Calculated properties

compound  system  functional  remark  aluminum-27 nuclear quadrupole coupling eQV_zz/h [MHz]  net spin within the atom's Voronoi cell [electrons]
wurtzite aluminum nitride  gallium–germanium defect pair (Ga_{Al}–Ge_{Al}), charge 0, spin 1/2, about Cs symmetry, nucleus: Al with 4 N at 1.86 to 1.90 Å, 3.16 Å from the atom with the most spin, mean of 2 alike  r²SCAN on HSE06 geometries  this charge is never the stable one  2.01  0.010